Simulation summary

We ran r²SCAN shifted to the HSE06 gap on HgZnS2 [Pmc21] and found that its index of refraction for a-polarized light (589 nm) is 2.67, its b-axis refractive index at 589 nm is 2.77 and its n_c(589 nm) is 2.82.
We ran r²SCAN shifted to the HSE06 gap on K2PtF8 [C2/m] and found that its b-axis refractive index at 589 nm is 1.53, its refractive index for 589 nm light polarised at an angle of 30° to the a-axis is 1.66 and its refractive index n for 589 nm light polarised at 54° to the c axis is 1.76.
We ran r²SCAN shifted to the HSE06 gap on Mo2AmTlO8 [P4/nnc, #126] and found that its n_o(589 nm) is 2.04 and its n_c(589 nm) is 2.08.
We ran r²SCAN+rVV10 shifted to the HSE06 gap on Rb3Br2Cl [P-3m1] and found that its n_o(589 nm) is 1.60 and its n_c(589 nm) is 1.61.